| Compound | Space group | Case | Method | Longitudinal modulus, as AMSET was given it [GPa] |
|---|---|---|---|---|
| monoclinic BaI4Sn | P2/c | - | strained cells' stresses (r2SCAN) | 28 |
| orthorhombic Se2TeY2 | Immm | temperature: 600, carriers: holes, doping: 19 | r2SCAN meta-GGA | 74 |
| orthorhombic CdMgSe2 | Pna21 | temperature: 300, bands: hse06, carriers: holes, doping: 19 | strained cells' stresses (r2SCAN+rVV10) | 72 |
| monoclinic Ca2O8W3 | Cm | - | strained cells' stresses (r2SCAN+U) | 229 |
| Ge8Se7S | P-1 | - | strained cells' stresses (r2SCAN+rVV10) | 56 |
| orthorhombic MgO2Zn | Pna21 | temperature: 900, bands: hse06, carriers: electrons, doping: 19 | strained cells' stresses (r2SCAN) | 198 |
| tetragonal CdCs2SnTe4 | I-42m | - | strained cells' stresses (r2SCAN+rVV10) | 33 |
| orthorhombic BeO3Zn2 | Cmc21 | temperature: 600, bands: hse06, carriers: electrons, doping: 19 | strained cells' stresses (r2SCAN+rVV10) | 266 |
| tetragonal CdCl4Cu2 | P-42m | - | strained cells' stresses (r2SCAN) | 34 |
| pyrite-type MgSe2 | - | temperature: 600, bands: hse06, carriers: holes, doping: 19 | strained cells' stresses (r2SCAN+rVV10) | 104 |
| 15R-SZn | - | - | strained cells' stresses (r2SCAN+rVV10) | 128 |
| orthorhombic Ba2Sb2Zn | Ibam | - | strained cells' stresses (r2SCAN+rVV10) | 63 |
| chalcopyrite AlCuTe2 | - | - | strained cells' stresses (r2SCAN+rVV10) | 95 |
| orthorhombic MgN2Si | - | - | strained cells' stresses (r2SCAN) | 342 |
| triclinic O12Y4Zr3 | P-1 | - | strained cells' stresses (r2SCAN) | 278 |
| tetragonal AgAlGeSe4 | I-4 | - | strained cells' stresses (r2SCAN) | 61 |
| trigonal AlCNSi | P3m1 | - | strained cells' stresses (r2SCAN) | 427 |
| rhombohedral AlSiTe | R-3m | - | strained cells' stresses (r2SCAN+rVV10) | 64 |
| tetragonal LaNaSe4 | P4/nbm | temperature: 600, carriers: electrons, doping: 19 | strained cells' stresses (r2SCAN+rVV10) | 69 |
| NaMg4P3 | R-3m | - | strained cells' stresses (r2SCAN+rVV10) | 91 |
| Cu2InAlSe4 | I-4 | - | strained cells' stresses (r2SCAN) | 102 |
| rhombohedral Ga2MgS4 | R-3m | temperature: 300, carriers: electrons, doping: 19 | strained cells' stresses (r2SCAN+rVV10) | 76 |
| cubic Ni3Sb4Zr3 | I-43d | - | strained cells' stresses (r2SCAN) | 220 |
| hexagonal AsCaRb | P63/mmc | temperature: 900, bands: hse06, carriers: holes, doping: 19 | strained cells' stresses (r2SCAN+rVV10) | 65 |
| orthorhombic ClSSr | Immm | - | strained cells' stresses (r2SCAN+U) | 51 |
| O3-NaO2Sc | R-3m | temperature: 300, bands: hse06, carriers: electrons, doping: 19 | strained cells' stresses (r2SCAN) | 224 |
| ZnGeAsP | I212121 | - | strained cells' stresses (r2SCAN) | 142 |
| hexagonal InS | P63/mmc | - | strained cells' stresses (r2SCAN+rVV10) | 55 |
| tetragonal AgCdCuSiTe4 | I-4 | - | strained cells' stresses (r2SCAN+rVV10) | 77 |
| CuBeGaSe3 | Cm | - | strained cells' stresses (r2SCAN+rVV10) | 126 |
| tetragonal Ga4Sb2SnTe | I-4 | temperature: 600, bands: hse06, carriers: electrons, doping: 19 | strained cells' stresses (r2SCAN+rVV10) | 92 |
| rhombohedral InS6Sc3 | R3 | - | strained cells' stresses (r2SCAN+rVV10) | 135 |